Within DFT (PBEsol), Hf on the Cr site (Hf_Cr) in rock-salt chromium mononitride (25% Hf substitution) (remark: not the ground state) is found to have an electronic DOS in a window of about ±0.4 eV centered on the Fermi energy of 0.581 states/eV per atom, a spin polarization P close to the Fermi level of 54.39 %, a total spin moment per cell of 8.106 μB and a maximum local spin moment of 2.567 μB. Within MS-B86bl, B₄Co₂Ti (Immm) is found to have an electronic DOS in a window of about ±0.4 eV centered on the Fermi energy of 0.422 states/eV per atom. Within r2SCAN meta-GGA, Ge on the Ni site (Ge_Ni) in FeNiPt₂ (P4/mmm) (on 1 of 8 sublattice sites) is found to have an electronic DOS in a window of about ±0.4 eV centered on the Fermi energy of 0.699 states/eV per atom, a spin polarization P close to the Fermi level of -62.52 %, a total spin moment per cell of 39.59 μB and a maximum local spin moment of 3.451 μB. Al₃LiNi₃Sc₃Zn₂ (Imm2) was studied in DFT (PBEsol), where its electronic DOS in a window of about ±0.4 eV centered on the Fermi energy equals 0.511 states/eV per atom, its Hill-averaged shear modulus G_H equals 52.53 GPa, its modulus of elasticity (Hill average) equals 136.1 GPa, its highest phonon frequency at q = 0 for the cell used in the calculation equals 450.7 cm-1, its mixing enthalpy with respect to F-43m ScNiZnAl and F-43m ScNiLiAl equals -6.706 meV/atom and its ν_H equals 0.295. Li₃Ru₂ZnZr₆ (I4mm) was studied in r²SCAN+SOC, where its electronic DOS in a window of about ±0.4 eV centered on the Fermi energy equals 0.850 states/eV per atom and its mixing enthalpy with respect to P4/mmm Zr₃RuZn₂ and P4/mmm Zr₃RuLi₂ equals -18.43 meV/atom. Within r²SCAN+SOC, Ga on the B site (Ga_B) in B₂Ir₂Sr (Fddd) (on 1 of 12 sublattice sites) is found to have an electronic DOS in a window of about ±0.4 eV centered on the Fermi energy of 0.190 states/eV per atom. Within DFT (PBEsol), La substituting for W in WAlO4 (Cmmm) (1 in 4) (remark: doubtful: the average over energy may be far from the value at the Fermi level itself, and can even change the other way) is found to have an electronic DOS in a window of about ±0.4 eV centered on the Fermi energy of 0.119 states/eV per atom. GaRu₂W (P4/mmm) was studied in BEEF-vdW, where its electronic DOS in a window of about ±0.4 eV centered on the Fermi energy equals 0.617 states/eV per atom. Zr2Si (I4/mcm) was studied in HISS, where its electronic DOS in a window of about ±0.4 eV centered on the Fermi energy equals 0.347 states/eV per atom. Within r2SCAN meta-GGA, BaAu2AlSn (Cmme) is found to have an electronic DOS in a window of about ±0.4 eV centered on the Fermi energy of 0.438 states/eV per atom. Within DFT (PBEsol), the neutral Li interstitial (Liᵢ) in ordered Mg₀.₅Hg₀.₅SnTe₂ (P2/m) (periodic cell with 32 atoms) is found to have an electronic DOS in a window of about ±0.4 eV centered on the Fermi energy of 0.300 states/eV per atom. Within DFT (PBEsol), β-Cu₄Ti(100) surface (thickness t = 4.5 Å) is found to have an electronic DOS in a window of about ±0.4 eV centered on the Fermi energy of 0.632 states/eV per atom.